{"formula": "hydrogenated amorphous silicon carbon nitride (SiCN:H) with 39 at.% H (model composition Si₃₆N₂₂C₂₈H₅₄)", "case": "reaction Si-H + CH3OH → Si-OCH3 + H2 of one molecule with one Si-H bond, at one 1.5 Å bond picked for a low transition state, with the attacked Si bonded to 2 H, 1 N and 1 C, and the leaving H to 1 Si, with the molecule beside it, before it reacts", "xc": "r2SCAN+rVV10", "remark": "the glass is a bond-switching model", "partial charge of the attacked silicon from Bader analysis [e]": 2.80, "q_Bader(leaving H) [e]": -0.67, "Bader charge on the O atom of the molecule [e]": -1.18, "q_Bader(transferred H) [e]": 0.61}